Calculated properties

HSE06 gives interstitial hydrogen close to the interface between pseudomorphic In₀.₅Ga₀.₅As and InP(001) (3.4 Å into InP from interface 1, bonded to 1 P in charge state +1 and to 1 In in charge state -1) (remark: one site in one model; its depth differs with its charge) a total spin moment in charge state +1 of 0.00 Bohr magnetons, a shortest bond length of the H atom, to P, charge state +1 of 1.417 Å and a net atomic charge on the H atom from IAO population analysis, charge state +1 of -0.04 e. RPBE on rescaled r2SCAN geometries predicts that a free-standing 1.25 nm thick (101) film of IrSi (space group Pnma) (18 atomic layers, both faces Ir-terminated and cut 0.21 Å above the next Si layer, 300 K, current along [10-1]) (remark: not checked against measurements; functionals differ widely on its moments) has a width-normalized ballistic conductance at ΔE_F = -0.2 eV of 6.04 G₀/nm, a width-normalized ballistic conductance at ΔE_F = -0.1 eV of 5.07 G₀/nm, a width-normalized ballistic conductance at ΔE_F = +0.1 eV of 3.26 G₀/nm and a width-normalized ballistic conductance at ΔE_F = +0.2 eV of 3.18 G₀/nm. LDA predicts that sphalerite-type GaN with Be and Ti occupying 8.33% and 8.33% of the cation sublattice, respectively (stress-free, Ga₄₀Be₄Ti₄N₄₈ SQS supercell, one configuration) (remark: the same calculation in HSE06 missed its lab check) has a computed band gap (counting any defect levels) of 2.14 eV. LDA gives polar orthorhombic ZrO₂ (space group 29) with a cation-site Ce fraction of 6.25% (epitaxially strained to the (001) plane of the polar phase at +3% biaxial strain, in its own lowest-energy orientation, single Zr₃₀Ce₂O₆₄ SQS) (remark: not checked against measurements) a ΔE vs. polar Pca21 film of -17.6 meV per formula unit. rev-vdW-DF2 predicts that Pt(MeCp)Me3 adsorbed on bare RuAl(110) (molecular adsorption, coverage 1.00 nm⁻²) (remark: partly dissociated, with a bond stretched by over 18%; at best metastable, as a reacted form is lower in r2SCAN+rVV10) has a length of the shortest adsorbate-to-surface Pt-Ru bond of 2.60 Å. binary-encounter-Bethe (BEB) theory on G0W0 levels//ωB97X-D3(BJ) predicts that gaseous In(NHMe) (name: (methylamido)indium) (remark: not checked against measurements) has a total electron impact ionisation cross-section at 70 eV of 10.9 Å², a total electron impact ionisation cross-section at 100 eV of 10.5 Å², a total electron impact ionisation cross-section at 200 eV of 8.49 Å², a total electron impact ionisation cross-section at 500 eV of 5.12 Å² and a total electron impact ionisation cross-section at 1000 eV of 3.16 Å². r2SCAN predicts that Mg diffusion along the coincidence interface of Cu(111) with Al-terminated α-Al₂O₃(0001) (13:4 coincidence cell, rotation angle 13.9°, Al₂O₃ strained by -4.2% and -4.2%) (remark: this method missed its lab check; an idealized interface; the cell's two interfaces act on each other across the thin layer) has a ΔE_sub of Mg relative to the most stable Mg state there of 0.00 eV. RPBE//r2SCAN+rVV10 gives the removal of one surface atom as ZrO2(g) on initially bare ZrN(100) after substitution of 7.2 N/nm² by O (0.84 nm^2 surface supercell) (remark: not checked against measurements; an upper bound) a minimum removal energy over the sites sampled, any ligands coming from the surface of 6.25 eV. r2SCAN+rVV10 predicts that monoclinic (P21/c) HfO2 with Y on 12.5% of the cation sites and compensating vacancies on 3.12% of the O sites, with the dopants filling adjacent cation planes in turn, normal to the polar phase's b axis (stress-free, Hf28Y4O62 cell) has a mean Born charge of yttrium of 3.88 e, a mean Born charge of hafnium of 5.07 e and a mean Born charge of oxygen of -2.54 e. rev-vdW-DF2//r2SCAN+rVV10 gives the etch step *Ta + *OH + HBr(g) → *Ta-Br + H2O(g) (HBr turning OH into H2O) on OH-functionalized amorphous Ta₂O₅ at 4.7 OH/nm² (initial Ta coordination: O at 1.86, O at 1.90, O at 1.93, O at 1.97, O at 2.16, O at 2.17 Å, lateral cell area 1.27 nm²) (remark: not checked against measurements; a barrierless path may exist; a higher saddle may lie on the way; one patch of a glass that a learned potential made; the saddle covers only a later part of the step; the saddle covers only part of the step; the surface is metastable, as it has a lower form) a backward barrier from the surface-bound products of 0.13 eV. HISS predicts that a Si vacancy with added 3 H near the interface of pseudomorphic Si0.75Ge0.25 on Si(001) (depth in Si = 3.4 Å, relative to interface 1) (remark: one site in one model; a nearby site is lower; a lower state of another sort isn't counted; not checked against measurements) has a −ΔE for the capture of 3 free H atoms, with q = 0 before and after capture of 9.81 eV and a binding energy relative to 3 atomic H (positive if bound), Fermi level at the center of the Si₀.₇₅Ge₀.₂₅ bandgap of 9.81 eV. r2SCAN gives an In atom (bonded to 6 O; 3.49 Å from the defect) at interstitial H (charge -1; as H on metal; nearest metals In at 1.8 Å, In at 3.1 Å, In at 3.4 Å, In at 3.5 Å and In at 3.5 Å) in amorphous In-Ga-Zn-O (In:Ga:Zn = 4:1:1) (remark: not checked against measurements; a learned potential made the glass; usually not the lowest form at this charge; without the cell's charged background, about 0.2 eV higher per unit of positive charge; with the core hole its sign may differ) an initial-state In 1s core-level shift (CLS) from the mean In binding energy in the defect-free film of -0.09 eV and an initial-state contribution to the In 1s binding energy shift, referenced to the same atom with no defect present of -0.03 eV. r2SCAN predicts that an As dangling bond backed by one each of As, Ga and In, with an OH group added, near the interface of Al₂O₃ on As-terminated In₀.₅Ga₀.₅As(001) (in In₀.₅Ga₀.₅As, 1.3 Å from the lower As-terminated In₀.₅Ga₀.₅As(001)/Al₂O₃ interface (no. 2)) (remark: one site in one model; the site was built around H, so may be tight; a lower structure may be missing; the passivant doesn't stay bonded at the defect; the defect moves or rebonds away from this site; its depth differs with its charge; not checked against measurements) has a passivation energy with atoms taken from or released to O₂ and H₂ molecules, E_F at mid-gap of In₀.₅Ga₀.₅As (negative exothermic) of -2.98 eV and a defect passivation reaction energy from H₂O evolving 1/2 H₂, exothermic negative, E_F at midgap of In₀.₅Ga₀.₅As of -0.50 eV. rev-vdW-DF2 predicts that monolayer GaSe on a polar monolayer of α-In2Se3-type In2Te3 (2×2 on √3×√3 cells, rotated by 30°, the polar layer strained to fit, the polar layer's dipole away from GaSe, which lies on its sixfold side) (remark: not checked against measurements) has an electrostatic potential offset of the upper vacuum from the lower vacuum of -0.735 V. HSE06 on r2SCAN geometries gives a Zn atom (bonded to 4 O at 1.93 to 2.05 Å) in non-crystalline In-Zn oxide of metal composition In:Zn = 1:1 (melt-quench model no. 5, without defects) (remark: such values missed their lab check; a learned potential made the glass) a C_Q (e²qQ/h) of ⁶⁷Zn of 17.1 MHz. HSE06 predicts that H interstitial near the amorphous La₂O₃/amorphous SiO₂ interface (charge-dependent bonding (+1: 1 La + 1 O, -1: 3 La), 3.1 Å within a-La₂O₃ from interface 1) (remark: one site in one model; this method missed its lab check) has a defect level (+1/-1) above E_V of a-La₂O₃ of 3.33 eV, a separation between the amorphous La₂O₃ conduction-band edge and the +1/-1 trap level, E_C − E_t of 1.39 eV, a defect level (+1/-1) above E_V of a-SiO₂ of 5.44 eV and a separation between the amorphous SiO₂ conduction-band edge and the +1/-1 trap level, E_C − E_t of 2.03 eV.